amorphous SiO₂ surface with an OH density of 4.1 nm⁻², tetrakis(dimethylamido)titanium adsorbed, supercell area of 1.45 nm² / transition-state theory on ωB97M-V//r2SCAN+rVV10 (remark: not checked against measurements; one patch of a glass that a learned potential made; the slab has a lower form) / activation energy for molecular desorption from the Arrhenius equation at 250 °C: 1.11 eV / decadic logarithm of the molecular desorption rate constant in s⁻¹ at 150 °C: 7.1 / decadic logarithm of the molecular desorption rate constant in s⁻¹ at 250 °C: 9.6 / decadic logarithm of the molecular desorption rate constant in s⁻¹ at 350 °C: 11.3 / decadic logarithm of the molecular desorption rate constant in s⁻¹ at 450 °C: 12.5